Simulation summary

Compound & Symmetry & System & Functional & Remark & Result \\
\hline
indium gallium oxide (amorphous, 1 In per 1 Ga) & - & O atom (bonded to 3 Ga; 3.42 Å from the defect) at an O vacancy holding two H (charge +2; as one H on metal and a hydroxyl; the missing O was bonded to 1 In and 2 Ga; nearest metals Ga at 1.6 Å, In at 2.1 Å, Ga at 2.7 Å, Ga at 3.0 Å and In at 3.2 Å) & DFT (r2SCAN) & not checked against measurements; a learned potential made the glass; without the cell's charged background, about 0.2 eV higher per unit of positive charge; with the core hole its sign may differ & initial-state oxygen 1s core-electron binding energy minus its mean value in the film without defects 0.06 eV; O 1s binding energy shift without final-state effects, relative to the same atom in the absence of the defect 0.04 eV \\
the reaction Ru(cymene)(chd)* → Ru(cyclo[CH2CHCHCHCHCH])(cymene)* + H* on Ru(0001) precovered with 5.0 H per nm² & - & 1.59 nm² cell, chd: 1,3-cyclohexadiene, cymene: p-cymene & harmonic transition-state theory on optB88-vdW//rev-vdW-DF2 & the same calculation in rev-vdW-DF2 missed its lab check on clean surfaces' barriers; the search may have missed a lower arrangement of the layer; may be too fast, as any rise to the separated fragments isn't counted & 200 °C forward rate constant, log10(k/s⁻¹) 6.2; 300 °C forward rate constant, log10(k/s⁻¹) 7.5; 400 °C forward rate constant, log10(k/s⁻¹) 8.4 \\
zinc-blende AlAs & F$\bar{4}$3m & Ru incorporated on the Al sublattice ($\mathrm{Ru_{Al}}$) & DD-RSH-CAM & less sure for a partly filled d or f shell & (1+/0) CTL above the VBM 0.88 eV; donor ionization energy (1+/0) 1.36 eV; acceptor ionization energy (0/1-) 1.48 eV; (0/1-) CTL below the CBM 0.76 eV \\
protolytic equilibrium [MoO$_2$(C$_6$H$_5$O$_2$)(OH)(H$_2$O)] ⇌ [MoO$_2$(C$_6$H$_4$O$_2$)(OH)(H$_2$O)]⁻ + H⁺ in aqueous medium & - & ligand, in any protonation state: catecholate & r2SCAN-D4/SMD//B3LYP-D4 with 12 explicit outer waters & the same calculation in ωB97M-V/SMD missed its lab check; the method's mean absolute error on like measurements is 2.6 log units & acid dissociation exponent at 25 °C 5.0 \\
SiO$_2$-on-silicon system with (001) substrate orientation & - & O atom (bonded to 2 Si at 1.62 Å with an angle of 132°; 3.8 Å from the defect's centre; 3.0 Å into the amorphous SiO2 from the interface) at a Si dangling bond (backed by three Si, a model of the Pb1 centre) with added Cl (charge 0; at the interface) in a stack & HSE06 ΔSCF & atoms' shifts narrowly missed their lab check; one small model of the interface & O 1s core-level shift relative to the same atom in the defect-free structure -0.15 eV \\
gaseous FeBr2(CO) & - & name: dibromo(carbonyl)iron & r2SCAN-D4//ωB97X-D3(BJ) & not checked against measurements & IE_v 8.99 eV; adiabatic ionization energy 8.84 eV; adiabatic electron affinity 2.93 eV; anion vertical detachment energy 3.15 eV \\
SiGe (F-43m) with Bi on 0.926% of the Ge sites (2.2×10²⁰ cm⁻³) & - & ordered alloy, periodic array of neutral dopants, at the undoped r2SCAN lattice, no spin-orbit coupling & DFT (r2SCAN) & not checked against measurements & root-mean-square matrix element for electron scattering by dopants, multiplied by the cell volume, at wavevector transfer 0.38 Å⁻¹ and 0.00 eV from the band edge 85 eV Å³ \\
indium gallium oxide (amorphous, 1 In per 2 Ga) & - & O atom (bonded to 2 In and 2 Ga; 2.71 Å from the defect) at an O vacancy holding one H (charge +1; as H on metal; the missing O was bonded to 1 In and 3 Ga; nearest metals Ga at 2.1 Å, Ga at 2.1 Å, In at 2.2 Å, Ga at 2.4 Å and Ga at 3.2 Å) & LAK on r2SCAN geometries & such values missed their lab check; a learned potential made the glass & ¹⁷O QCC (C_Q) 1.61 MHz \\
the reaction CH3CH(CH3)NCH2* → CH3CH(CH3)NCH* + H* on CoSi2(111) & - & - & non-spin-polarized r2SCAN+rVV10//rev-vdW-DF2 in VASP & the same calculation in rev-vdW-DF2 missed its lab check; these minima needn't be the lowest & intrinsic forward barrier from the minimum immediately before the transition state 0.234 eV; reverse barrier from the local minimum just after the transition state 0.662 eV \\
amorphous SiO2 with 4.1 F per nm² & - & surface Si atom (bonded to 3 O, and to O of the adsorbate; 3.3 Å below the adsorbate-free surface's top heavy atom) beside reacted acetone (inserted into a surface Si-O bond), coverage 0.69 per nm² & r2SCAN+rVV10 & one small patch, and a learned potential made the glass; the surface is metastable, as it has a lower form; other products may be lower & distance from Si to its nearest bonded O neighbour 1.62 Å; maximum bond distance r$_{max}$(Si–O) 1.63 Å; Si–O(ads) bond length 1.61 Å \\
gas-phase reaction Si(CH3)3(OC(CH3)(CHC(CH3)(O))) → Si(CH3)3(OC(CH3)(CHCO)) + CH3 & - & - & RPBE//PBE0-D3(BJ) & - & heat of reaction, ΔH, at 298 K 307.1 kJ/mol \\
monoclinic HfO$_2$ & P2$_1$/c & Co incorporated on the Hf sublattice ($\mathrm{Co_{Hf}}$), charge -1, spin 2, about C1 symmetry, nucleus: O with 3 Hf at 2.10 to 2.19 Å and 1 Co at 2.31 Å, 2.31 Å from the atom with the most spin & DD-PBE0 on HSE06 geometries & - & ¹⁷O isotropic hyperfine coupling constant -7.71 MHz; ¹⁷O anisotropic hfi parameter (A∥ − a)/2 -2.47 MHz; oxygen-17 quadrupole coupling constant (QCC) -1.25 MHz; N↑ − N↓ in the atom's Voronoi cell 0.046 electrons \\